Simulation summary

Rb2Mg2SbBi (No. 99) was studied in DFT (r2SCAN), where its theoretical smallest direct gap equals 1.286 eV. Within DFT (PBEsol), BiCaO2I (No. 107) (with the lattice vectors of PbBiO2I) is found to have a theoretical smallest direct gap of 2.124 eV.